SnO2 (tetragonal, P42/mnm) with 3.12% Sb occupancy of the Sn site (8.6×10²⁰ cm⁻³), neutral dopants in a periodic supercell, undoped r2SCAN lattice parameters, without SOC by DFT (r2SCAN) (remark: the same calculation in HSE06 missed its lab check) -> optical band gap widening of the undoped host with the same number of electrons in the rigid-band model 1.279 eV, rigid-band conductivity effective mass of the pure host at the same free-electron density 0.377 m₀, unscreened plasma energy Ep for an equal density of conduction electrons in the frozen band structure of the undoped crystal 1.78 eV
gaseous Ru(CO)2(CNMe), name: dicarbonyl(methyl isocyanide)ruthenium by ωB97M-V//ωB97X-D3(BJ) -> ground state multiplicity M 1
amorphous SiBCN with 8% H (modelled as Si28B24N54C8H10), reaction B-N + HF → B-F + H-N of one molecule with one B-N bond, at one 1.43 Å bond picked as typical, with the attacked B bonded to 3 N, and the leaving N to 3 B at angles of 111° and 123° to the bond, in the product by r2SCAN+rVV10 (remark: the glass is a bond-switching model; the attacked bond doesn't fully break) -> net charge on the attacked B by Bader partitioning 2.34 e, atoms-in-molecules (AIM) net charge of the leaving nitrogen -2.00 e, net Bader charge on the reacting molecule's F -0.86 e, transferred-H Bader charge 0.49 e
wurtzite GaN with Zn on 8.33% of the cation sites and Hf on 8.33% of the cation sites, stress-free, one quasi-random Ga40Zn4Hf4N48 cell, single domain by DFT (r2SCAN) (remark: not checked against measurements) -> 33 component of the piezoelectric stress tensor e 1.11 C/m2, 31 component of the piezoelectric stress tensor e -0.47 C/m2, 15 component of the piezoelectric stress tensor e -0.26 C/m2, effective piezoelectric stress coefficient e31,f of a clamped film -0.82 C/m2
amorphous oxide of In and Zn in the atomic ratio 1:2, metal atom (of those within 4 Å) whose 1s level changes most at interstitial H (charge +1) by LAK ΔSCF on r2SCAN geometries (remark: not checked against measurements; a learned potential made the glass; some sites aren't minima in HSE06; some sites include a lasting rearrangement of the glass) -> Zn 2p XPS BE shift variability between sites where the probed atom is Zn (1 SD, n = 4) 0.29 eV
underdense amorphous InGaZnO4 of density 5.24 g/cm³, In atom (bonded to 6 O; 2.91 Å from the defect) at interstitial H (charge +1; as a hydroxyl; nearest metals Ga at 2.4 Å, Zn at 2.5 Å, In at 2.9 Å, Zn at 2.9 Å and Zn at 3.0 Å) by LAK on r2SCAN geometries (remark: such values missed their lab check, which had only other elements; a learned potential made the glass; includes a lasting rearrangement of the glass; the sign means little, as η is near 1) -> quadrupole coupling constant C_Q of ¹¹⁵In 223 MHz
bcc Mo(110) / about 7 Å of melt-quenched MoO2 / fcc Cu(111) junction, the lowest in energy of 3 small samples, listed from the bottom up, matched at 11:14 surface cells, strained by up to 1.7%, each crystal's close-packed rows turned from the last one's by 4° by DFT (r2SCAN) (remark: this method missed its lab check; a learned potential made the glass; the film has reacted with the leads) -> rigid-separation work at the weakest cleavage plane 1.54 J/m^2, work of separation with relaxation, at the weakest rigid cut 1.20 J/m^2, rigid work of separation between the lower Mo and the MoO2 9.37 J/m^2, unrelaxed work of separation of the MoO2/upper Cu interface 1.54 J/m^2
short-circuited NbN(110)/wurtzite AlN(0001)/NbN(110) capacitor, 8 cation planes thick, rock-salt NbN strained to fit the film, abrupt single-domain model, at the interface that the polarization points away from by r2SCAN+rVV10 (remark: not checked against measurements) -> out-of-plane separation Δz between the film's outermost cations and the electrode's terminating plane 2.70 Å, first-layer buckling of the electrode 0.60 Å, area-normalized Bader charge of the adjacent half-electrode 4.02 e/nm², average net Bader charge of the outermost N in the film -2.19 e, maximum protrusion of film nitrogen beyond the film's outermost cations 0.79 Å